Calculated properties

clean W(110) surface, surface W atom (bonded to 10 W, and to O and Cl of the adsorbate; 0.1 Å above the adsorbate-free surface's top heavy atom) beside reacted MoOCl4 (split into Cl2Mo (on W), O (on W) and 2 × Cl (on W)), coverage 0.88 per nm²
functional: r2SCAN on r2SCAN+rVV10 geometries
remark: other products may be lower
Bader charge on W in the ground state: 0.43 e
Bader charge of W with the core hole (hole charge included): -0.11 e